Calculations on tetragonal K3Mg2F7 (space group I4/mmm) with PBEsol yield a θD^el of 454.9 K.
Calculations on rhombohedral CsAsS2 (space group R-3m) with PBEsol yield a θD^el of 290.7 K.
With r2SCAN, we obtain for monoclinic SrPtP2 (space group P2/m) a θD^el of 296.5 K.
With HSE06, we obtain for rhombohedral GaSbAs2 (space group R-3m) a θD^el of 315.8 K.
With HSE06, we obtain for tetragonal La2ScZn (space group P4mm) (remark: doubtful: it relaxed to a cell whose proportions differ from the given one's by over 8%) a θD^el of 230.4 K.
Calculations on hexagonal MgCdZnSe3 (space group P63mc) with PBEsol yield a θD^el of 217.2 K.
With SOGGA, we obtain for Zn2SiO4 (space group P-3m1) a θD^el of 424.2 K. Experiment gives Zn2SiO4 (willemite, R-3) a Debye temperature of 815 K (298 K, calorimetric, effective value from heat capacity at room temperature).
Calculations on tetragonal TaPt (space group P4/mmm) with r2SCAN yield a θD^el of 335.0 K.
With r2SCAN, we obtain for tetragonal B2CS (space group I-42d) a θD^el of 1346 K.
With PET-OMat-S (machine-learned potential), we obtain for hexagonal ZrAuGa (space group P63/mmc) a θD^el of 264.8 K.
Calculations on YTiRh2 (space group P4/mmm) with PBEsol yield a θD^el of 309.6 K.
With PBEsol, we obtain for monoclinic W5Ru3 (space group Pm) a θD^el of 337.5 K.
Calculations on rhombohedral RbScIn2I6 (space group R3) with PBEsol yield a θD^el of 68.12 K.
With PBEsol, we obtain for monoclinic MoP2 (space group C2/m) a θD^el of 617.6 K.
Calculations on orthorhombic PbCdSn2Te3Se (space group Pmmm) with PBEsol yield a θD^el of 196.9 K.
With PBEsol, we obtain for MgZrP2 (space group R-3m) a θD^el of 445.1 K.